PET-OMat-S (machine-learned potential) predicts that the point defect Sb(Cu) (q = 0) in tetragonal YCu2Sb2S2O4 (I4/mmm) (44-atom cell, from the pure elements) (remark: doubtful: it includes the strain energy of another functional's geometry) has a defect formation energy of 1.29 eV. Stillinger-Weber (force field) predicts that rhombohedral ordered Cd0.6Hg0.2Zn0.2S (R3m) has an elastic constant C44 of 32.73 GPa, a Poisson's ratio (Hill average) of 0.277, a longitudinal speed of sound in a polycrystal of 4.734 km/s, a transverse speed of sound in a polycrystal of 2.631 km/s and an elastic Debye temperature of 303.4 K. hybrid DFT (HSE06) predicts that the point defect Sn(Ge) (site 1 of 6) in monoclinic GeS2 (Pc) (1 in 12) has a theoretical widest gap near the Fermi level of 3.386 eV and a theoretical gap between filled and empty levels of 3.386 eV. Experiment gives undoped GeS2 (amorphous) an optical gap of 3.07 eV. r2SCAN0 predicts that Pb substituting for Sn in 1T-SnSe2 (P-3m1) (1 in 9) (remark: doubtful) has a theoretical widest gap near the Fermi level of 1.550 eV and a theoretical gap between filled and empty levels of 1.550 eV. Measurements on SnSe2 (P-3m1) find a band gap of 1.0 eV (n-type). DFT (r2SCAN) gives the point defect N(O) in monoclinic Li2CuO2 (C2/m) (1 in 12) a net spin moment of the cell of 5 μB and a largest spin moment on one atom of 0.641 μB. DFT (PBEsol) gives Ge substituting for Ga (next to 2 Ga, 6 Zn and 4 Zr) in Zr2Zn3Ga3 (Pmmm) (1 in 12) a substitution energy of 0.11 eV. rVV10 gives the point defect v(Hf) (q = 0) (site 3 of 4) in trigonal Hf4VS9Te (P3m1) (45-atom cell, from the pure elements) a defect formation energy of 7.15 eV. hybrid DFT (HSE06) gives the (10-10) surface of FeCo8Ni3 (P-31m) (11.1 Å film) a net moment of 1.76 μB per atom. TM gives monoclinic MgZrAu6 (C2/m) a density of states within about 0.4 eV of the Fermi level of 0.365 states/eV per atom. hybrid DFT (HSE06) gives the (10-10) surface of beta-SrCN2 (R-3m) (4.6 Å film) an electron affinity of 1.98 eV. TM gives the point defect O(i) (q = 0) in orthorhombic BaAuSn (Imm2) (24-atom cell, from the pure elements) (remark: doubtful: it includes the strain energy of another functional's geometry) a defect formation energy of -3.16 eV. vdW-DF3-opt1 gives Cu substituting for Zn (5-fold site) in Sr2ScPt4Zn3 (C222) (1 in 9) a density of states within about 0.4 eV of the Fermi level of 0.439 states/eV per atom. SOGGA predicts that the point defect Al(Mg) (next to 8 Au and 6 Mg) in tetragonal Mg4YAu5 (P4/mmm) (1 in 16) (remark: doubtful: it includes the strain energy of another functional's geometry) has a substitution energy of 0.21 eV. MACE-MPA-0 (machine-learned potential) predicts that the point defect V(In) (q = 0) (next to 2 Ag, 6 In and 3 Ni) in trigonal NiAg3In6 (P3m1) (30-atom cell, from the pure elements) has a defect formation energy of 0.19 eV. DFT (PBEsol) predicts that the point defect Gd(Ba) (site 1 of 3) in hexagonal perovskite Ba5Ta4O15 (1 in 5) has a lattice constant a of 5.731 Å, a lattice constant c of 11.68 Å, a mean distance from the doped site to its 12 nearest neighbours of 2.780 Å and a change in volume per atom of -1.682 %. rev-vdW-DF2 predicts that tetragonal TiVAl2 (I4/mmm) has a density of states within about 0.4 eV of the Fermi level of 0.731 states/eV per atom. DFT (PBEsol) predicts that cubic ordered HfSi0.75Ge0.25 (Pm-3m) has an energy of formation of -0.61 eV per atom. PET-MAD-S 1.6 (machine-learned potential) predicts that orthorhombic Mo2Si3C5 (Imm2) has a volume of 11.3 Å³ per atom. DFT (r2SCAN) predicts that hexagonal K3AgF4 (P6_3/mmc) has a mean electron mass of 0.55 electron masses. r2SCAN+SOC gives the (101) surface of Pd3Al (I4/mcm) (6.7 Å film) (remark: doubtful: it includes the strain energy of another functional's geometry) a surface energy of 1.54 J/m². DFT (r2SCAN) predicts that the (11-20) rhombohedral Mg4Pd3Au surface (R-3m) (9.0 Å film) has a mean distance to the nearest neighbour of 2.691 Å, a distance between the film's outermost nuclei of 7.002 Å and a shortest distance between two atoms of 2.628 Å. hybrid DFT (HSE06) predicts that In2GaAlSe6 (C2/c) has an energy of formation of -0.70 eV per atom. DFT (PBEsol) gives triclinic V2Ni13 (P-1) a lowest optical phonon at the zone centre (negative if imaginary) of 126.1 cm⁻¹. hybrid DFT (HSE06) predicts that tetragonal BaRu2BP (I4mm) has a theoretical band gap of 0.00 eV.